Simulation summary

compound & symmetry & case & functional & lowest optical phonon at the zone centre (negative if imaginary) [cm⁻¹] \\
\hline
MgAl & R$\bar{3}$m, #166 & - & PET-MAD-S 1.6 (machine-learned potential) & 158.3 \\
InGaPSb & P3m1, #156 & - & PET-OMat-S (machine-learned potential) & 43.53 \\
alpha-GeTe & R3m & -0.8% biaxial strain in the (10-10) plane & PET-OMAD-S (machine-learned potential) & 61.72 \\
RbCs3BrICl2 & P4/mmm & - & LDA & 18.00 \\
SnSi$_3$O$_8$ & P3m1, #156 & - & PBEsol & -194.1 \\
SrPtSb & P$\bar{6}$m2, #187 & +1.5% biaxial strain parallel to (0001) & PBE & 71.72 \\
ThAu$_2$Al$_2$ & P4/nmm, #129 & (110) plane strained biaxially by +1.5%, remaining dimensions unchanged & PBEsol & 49.73 \\
LiNbF$_3$ & P6$_3$/mmc, #194 & - & PBEsol & -138.4 \\
MoSeTe & R3m, #160 & +2.4% biaxial strain parallel to (0001) & PBE+D3(BJ) & 137.4 \\
CdHgZnSe$_3$ & Imm2, #44 & - & PBEsol & 27.62 \\
wurtzite cadmium sulphide & P6$_3$mc, #186 & (0001) plane strained biaxially by -2.4%, remaining dimensions unchanged & LDA & 32.90 \\
AgGaSi & F$\bar{4}$3m, #216 & - & RPBE & 101.1 \\
L10 AuCu & P4/mmm, #123 & - & LDA & 147.5 \\
AgCuAl & P3m1, #156 & under 3 GPa & PBEsol & 86.67 \\
CaSrHf$_2$O$_6$ & Amm2, #38 & - & MACE-MPA-0 (machine-learned potential) & -81.45 \\
InAlO$_3$ & R3m, #160 & - & MACE-MPA-0 (machine-learned potential) & 175.8 \\